Computed values

## amorphous InGaZnO$_{4}$ with a low mass density of 5.24 g cm⁻³, O atom (bonded to 2 Ga and 1 Zn; 3.83 Å from the defect) at interstitial H (charge +1; as a hydroxyl; nearest metals Ga at 2.4 Å, Ga at 2.5 Å, Zn at 2.9 Å, Zn at 3.1 Å and Ga at 3.2 Å)
DFT (r2SCAN) results
remark: such values missed their lab check; a learned potential made the glass; the sign means little, as η is near 1
C_Q (e²qQ/h) of ¹⁷O: 4.43 MHz
EFG tensor asymmetry: 0.92